With PET-OMat-S (machine-learned potential), we obtain for tetragonal Hf5Fe4Pd in P4/mmm an enthalpy of formation of -0.40 eV/atom.
With HSE06, we obtain for the (100) surface of tetragonal ScRhCuSi2 in I-4m2 (7.7 Å thick) an average DOS within approximately ±0.2 eV of the Fermi level of 0.443 states/eV per atom.
With LDA, we obtain for tetragonal Zr3Zn4Se in I4/mcm an average DOS within approximately ±0.4 eV of the Fermi level of 0.500 states/eV per atom.
Calculations on the (100) surface of ScZrTe in P4/nmm (12.2 Å film) with r²SCAN yield an average DOS within approximately ±0.2 eV of the Fermi level of 0.773 states/eV per atom.
Calculations on tetragonal Ti3VMo4Pd4 in I4mm with r²SCAN yield a calculated Eg of 0.00 eV.
Calculations on an Al-for-Zn substitution (Al(Zn)) (site 4 of 4) in monoclinic Cd2Zn4SSe5 in Cm (1 out of 12) with r²SCAN yield a calculated widest DOS gap near the Fermi level EF of 1.490 eV and a calculated energy gap between occupied and unoccupied states of 0.000 eV.
Calculations on a neutral Al-site vacancy (V(Al)) in cubic MnFe2Al in F-43m (32-atom host supercell, chemical potentials taken from the elemental phases) with HSE06 (remark: doubtful: it includes the strain energy of another functional's geometry) yield a formation energy E_f of 0.72 eV.
Calculations on hexagonal Sc2GeN in P6_3/mmc with PET-OMat-S (machine-learned potential) yield a Voigt–Reuss–Hill shear modulus of 75.85 GPa, an isotropic Young's modulus in the Voigt–Reuss–Hill (VRH) scheme of 185.9 GPa, a stiffness matrix element C11 of 206.6 GPa, a stiffness matrix element C12 of 73.31 GPa, a stiffness matrix element C13 of 55.53 GPa and a stiffness matrix element C33 of 234.2 GPa.
Calculations on cubic CaSiO3 perovskite in Pm-3m with r²SCAN yield a B0 of 244 GPa. In the lab, it shows a bulk modulus of 246 GPa (perovskite, 298 K, extrapolated to zero pressure (unquenchable phase), K0' fixed at 4, XRD compression).
With PBEsol, we obtain for the (10-10) surface of Ag5Cu4 in P31m (16.5 Å film) an average DOS within approximately ±0.2 eV of the Fermi level of 0.291 states/eV per atom.
Calculations on neutral antisite Pd on the Au sublattice (Pd(Au)) in orthorhombic PdAu2Ag5 in Pbam (32-atom host supercell, chemical potentials taken from the elemental phases) with r2SCAN+SOC (remark: doubtful: it includes the strain energy of another functional's geometry) yield a formation energy E_f of -0.02 eV.
Calculations on cubic CaLaAuZn in F-43m with PET-OMAD-S (machine-learned potential) (remark: without LO-TO splitting) yield a top zone-centre optical mode of 170 1/cm.